{"formula": "wurtzite GaN", "sg": "P63mc", "case": "Tc on Ga's site, charge +2, spin 1, about C3v symmetry, nucleus: Ga with 4 N at 1.94 to 1.95 Å, 5.24 Å from the atom with the most spin", "xc": "DD-PBE0 on HSE06 geometries", "quadrupole coupling eQVzz/h of ⁶⁹Ga [MHz]": -1.89, "net spin on the atom (in its Voronoi cell) [electrons]": 0.000}